formula; space group; functional; formation energy per atom [eV atom⁻¹]
Mn3FeSb4; P-3m1; r2SCAN; -0.1
tetragonal Ta8InTe; P4/nmm, no. 129; r2SCAN+rVV10; -0.1
tetragonal Li2Mg5Ti3O5N3F2; P4mm, no. 99; r2SCAN+rVV10; -2.7
K2PdSe2; Cmc21; r2SCAN+rVV10; -1.0
triclinic ZrMo3Co3NiSi4; P1, no. 1; r2SCAN; -0.5
K3Na3Be4Zn2P6; C2/m; r2SCAN; -0.6
orthorhombic Ho3Pt; Pnma, no. 62; r2SCAN; -0.8
PdSeS; P212121; r2SCAN+rVV10; -0.3
triclinic Cs5K3BaTi2O9; P-1, no. 2; r2SCAN; -2.2
monoclinic Al2Te2S; Cc, no. 9; r2SCAN+rVV10; -0.7
orthorhombic SrScAlO4; Pnma, no. 62; HSE06; -3.2
trigonal LiTa6Nb12C15S6; P-31m, no. 162; r2SCAN; -0.8